DFT results

When a dangling bond of O3≡Si• type near the SiO2/Si0.75Ge0.25(110) interface (Si0.75Ge0.25 strained to Si) (4.3 Å into the amorphous SiO2 from interface 2, total charge 0, reaction: Si-Cl + H2O → Si-OH + HCl) is calculated with RPBE (remark: one path at one site in one model; an end point may not be fully relaxed; not checked against measurements), the initial-state energy E_IS referenced to the isolated neutral passivated dangling bond and H2O(g) is 0.48 eV, the transition-state energy relative to the isolated neutral passivated site and gas-phase H2O is 1.69 eV and the ΔE of the final state (reference: passivated site alone at q = 0 and free H2O) is 1.23 eV. We ran RPBE on AsGaIn≡As• near Al2O3 on As-terminated In0.5Ga0.5As(001) (1.4 Å into the In0.5Ga0.5As from interface 2, the lower As-terminated (001) face of In0.5Ga0.5As against Al2O3, total charge 0, reaction: among the atoms of As-Cl + H2O, a step that breaks As-Cl, Al-O, Al-O and O-H and forms As-O, O-H, O-Al, Al-Cl and Al-O) (remark: one path at one site in one model; an end point may not be fully relaxed; the path dips below its start; not checked against measurements) and found that its initial-state energy E_IS referenced to the isolated neutral passivated dangling bond and H2O(g) is 0.06 eV. We ran RPBE on the Ge_2Si≡Ge• defect near the interface of SiO2 on unstrained Si0.25Ge0.75(001) (0.5 Å into the Si0.25Ge0.75 from interface 2, total charge 0, reaction: Ge-H + H2O → Ge-OH + H2) (remark: one path at one site in one model; not checked against measurements) and found that its initial-state energy E_IS referenced to the isolated neutral passivated dangling bond and H2O(g) is 0.31 eV and its transition-state energy relative to the isolated neutral passivated site and gas-phase H2O is 2.30 eV.